{"formula": "Na/Pd(111) (single adatom)", "xc": "DFT-PBEsol", "d_min(adatom–Pd) at the saddle point of the lowest-energy hopping path [Å]": 2.80, "adatom height at the transition state of the easiest hop, relative to the clean surface's outermost atom [Å]": 2.40, "net Bader charge at the saddle point of the lowest-energy hopping path [e]": 0.84, "absolute value of the Hirshfeld-projected spin moment on the adatom, easiest-hop TS [μB]": 0.00}